WRe3P6Sb2 (Cm) was studied in r2SCAN, where its density equals 9.833 g/cm³, its mean distance to the nearest neighbour equals 2.372 Å, its lattice constant a equals 11.51 Å, its lattice constant b equals 3.128 Å, its lattice constant c equals 11.00 Å and its β of the conventional cell equals 91.45 °. CeCoSi (P4/nmm) (under uniaxial strain of +1.5% in the [001] direction) was studied in CHGNet 0.3.0 (machine-learned potential), where its volume equals 18 Å³/atom. CrNbN2 (Cm) was studied in TM, where its calculated band gap equals 0.0 eV. Al4NP2As (Pmm2) was studied in r2SCAN, where its density of states within about 0.2 eV of the Fermi level equals 0.013 states/eV per atom.